With optB86b-vdW on r2SCAN geometries, we obtain for vacancy-assisted sodium migration in Hf (P63/mmc) (occupying the Hf lattice site, associated with a missing Hf atom) (remark: the same calculation in r2SCAN missed its lab check on differences between solutes) a Q with thermal equilibrium vacancies of 3.18 eV and an activation energy of diffusion at a fixed vacancy concentration of 0.85 eV.
Calculations on the Mn(B) defect in Al7BN8 (Cm) (atomically ordered alloy) with r2SCAN with HSE06 band edges (remark: less sure for a partly filled d or f shell; the host's gap may be too narrow; this method missed its lab check) yield a (1+/2+) CTL above the VBM of 0.87 eV, a (1+/2+) CTL below the CBM of 4.22 eV, a (0/1+) CTL above the VBM of 1.39 eV, a (0/1+) CTL below the CBM of 3.70 eV, a (1-/0) CTL above the VBM of 2.30 eV and a (1-/0) CTL below the CBM of 2.78 eV.
With harmonic transition-state theory on RPBE//rev-vdW-DF2, we obtain for the CH3CH2CH2CH* → CH3CH2CH2C* + H* step on the (001) face of Al/Cu-terminated η2-CuAl, indexed with b < c < a a log10 of the forward rate constant in s⁻¹ at 200 °C of -5.0, a log10 of the forward rate constant in s⁻¹ at 300 °C of -1.8, a log10 of the forward rate constant in s⁻¹ at 400 °C of 0.5 and a log10 k_b (s⁻¹ per site, unit coverages) at 300 °C of 3.0.
With rev-vdW-DF2//r2SCAN+rVV10, we obtain for the reaction O-H* + WF6 → O-WF5* + HF (first ligand exchange) on OH-terminated β-Ga2O3(010) with 5.8 terminal OH/nm² plus 5.8 bridging OH/nm² (1.37 nm² surface cell) (remark: r2SCAN+rVV10 missed its lab check on barriers; a higher saddle may lie on the way; a lower path may exist; a more strongly bound state lies off this path) an energy barrier measured from the adsorbed state of 0.58 eV.
Calculations on one H2O molecule in glassy GeSe2 (guest stationary in the most stable position of one cell, its centre 2.76 Å from the nearest atom of the empty glass, nearest guest–host pair H–Se at 2.35 Å) with r2SCAN+rVV10 (remark: a learned potential made the glass) yield a harmonic wavenumber ν̃ of the highest-frequency guest mode in a rigid glass matrix of 3700 1/cm, a 2nd highest harmonic frequency of the guest (host atoms fixed) of 3430 1/cm, a 3rd highest harmonic vibrational wavenumber of the guest in the rigid glass of 1570 1/cm, a 4th highest harmonic frequency of the guest (host atoms fixed) of 560 1/cm, a 5th highest harmonic frequency of the guest (host atoms fixed) of 400 1/cm and a 6th highest harmonic frequency of the guest (host atoms fixed) of 360 1/cm.
With PBE0-D3(BJ)//ωB97X-D3(BJ), we obtain for the gas-phase dissociative ionization e⁻ + SiCl3(hmds) → SiCl2(hmds) + Cl⁺ + 2 e⁻ (hmds: bis(trimethylsilyl)amido) (remark: not checked against measurements) a thermochemical onset at 0 K of 17.51 eV.
Calculations on monolayer h-BN under 1.5% of biaxial tension with r2SCAN+rVV10 (remark: a thin slab's edges, which may be those of its other face) yield a valence band maximum relative to the vacuum level of -6.10 eV and a conduction band minimum relative to the vacuum level of -0.86 eV.
Calculations on the P(Ge) defect in alpha-quartz GeO2 (total spin moment of 1 μB in the 0 charge state and 0 μB in the -1 charge state) with r2SCAN meta-GGA (remark: one charge is never the lowest (negative U); from an extrapolated curve; such barriers missed their lab check, and real ones can be far lower) yield a classical activation energy for hole capture at charge -1, from the CC diagram of 1.36 eV.